With r2SCAN, we obtain for cubic lanthanum oxyfluoride (F4̄3m, cubic) an ion-clamped dielectric constant of 3.54, a min. optical phonon freq. (Γ point) of 231 cm-1 and a highest zone-centre vibrational frequency including the LO shift of 497 cm-1.

With r2SCAN, we obtain for TlPSe₂S (Immm, orthorhombic) an ion-clamped dielectric constant of 6.99.

Calculations on BaAg2S2 (P-3m1) with r2SCAN yield an ion-clamped dielectric constant of 6.42, a min. optical phonon freq. (Γ point) of 52 cm-1, a highest zone-centre vibrational frequency including the LO shift of 255 cm-1 and a mean infrared-active phonon frequency of 119 cm-1.

With PBEsol, we obtain for sodium metaborate (NaBO₂) (R3̄c, rhombohedral) an ion-clamped dielectric constant of 2.50, a min. optical phonon freq. (Γ point) of 52 cm-1, a highest zone-centre vibrational frequency including the LO shift of 1547 cm-1 and a reciprocal effective permittivity for polarons (1/ε∞ − 1/ε0) of 0.270.

Calculations on Ca3Sc2Ti3O12 (R3) with r2SCAN yield an ion-clamped dielectric constant of 4.53, a min. optical phonon freq. (Γ point) of 135 cm-1 and a highest zone-centre vibrational frequency including the LO shift of 752 cm-1.

Calculations on KHClF (Ima2, orthorhombic) with r2SCAN yield an ion-clamped dielectric constant of 2.14, a min. optical phonon freq. (Γ point) of 56 cm-1, a highest zone-centre vibrational frequency including the LO shift of 2775 cm-1 and a mean infrared-active phonon frequency of 78 cm-1.

With r2SCAN, we obtain for hexagonal perovskite Ba₅Nb₄O₁₅ an ion-clamped dielectric constant of 4.64, a min. optical phonon freq. (Γ point) of 66 cm-1, a highest zone-centre vibrational frequency including the LO shift of 855 cm-1 and a mean infrared-active phonon frequency of 92 cm-1.

Calculations on Ba₂BiNbO₆ (R3̄, rhombohedral) with r2SCAN yield an ion-clamped dielectric constant of 5.47, a min. optical phonon freq. (Γ point) of 21 cm-1, a highest zone-centre vibrational frequency including the LO shift of 753 cm-1 and a mean infrared-active phonon frequency of 48 cm-1.

Calculations on KBeP (P63/mmc) with HSE06 yield an ion-clamped dielectric constant of 5.56, a min. optical phonon freq. (Γ point) of 92 cm-1 and a highest zone-centre vibrational frequency including the LO shift of 669 cm-1.

With r2SCAN, we obtain for LuScW2N6 (Pc) an ion-clamped dielectric constant of 12.19.

Calculations on olivine-type sodium tetrafluoroberyllate with r2SCAN yield an ion-clamped dielectric constant of 1.75.

Calculations on BN₉ (R3, rhombohedral) with r2SCAN yield an ion-clamped dielectric constant of 2.35.